DFT results

crystal & space group & system & method & remark & surface energy [J/m2] \\
\hline
WV4 & R-3m & (11-20) slab, 8.5 Å thick & r2SCAN meta-GGA & - & 2.8 \\
VNi & P4/nmm & (100) surface, 8.8 Å film & PET-OMat-S (machine-learned potential) & - & 2.7 \\
ordered MgS0.5Se0.5 & Pmmn & (100) slab, 7.5 Å thick & DFT-LDA & doubtful: it includes the strain energy of another functional's geometry & 1.1 \\
Sc8FeCu2 & C2/m & (110) surface, 8.9 Å film & DFT-LDA & doubtful: it includes the strain energy of another functional's geometry & 1.5 \\